Simulation summary

Ta2Ru3IrCo2 in Pmm2 was studied in GGA-PBEsol, where its formation energy equals -0.29 eV per atom.